Calculated properties

At the r²SCAN+rVV10 level, a dilute Co impurity in rock-salt SnTe (Fm-3m) (remark: it replaces Sn) shows an enthalpy of solution at saturation of 1.23 eV, a volume change ΔV of -18.8 Å³ per solute atom and a magnetic moment of the solute atom of 2.2 μ_B.
According to r²SCAN+rVV10, a dilute Mn impurity in stannite Cu2ZnGeTe4 (remark: it replaces Zn) has an enthalpy of solution at saturation of 0.11 eV, a volume change ΔV of 4.7 Å³ per solute atom and a magnetic moment of the solute atom of 4.3 μ_B.
At the r2SCAN level, a dilute Cu impurity in L10 MnIr (remark: it replaces Ir) shows an enthalpy of solution at saturation of 0.02 eV and a volume change ΔV of -0.2 Å³ per solute atom.
According to r2SCAN, a dilute As solute in Sc3S4 (C2/m) (remark: it replaces S) has an enthalpy of solution at saturation of 0.16 eV and a volume change ΔV of 6.0 Å³ per solute atom.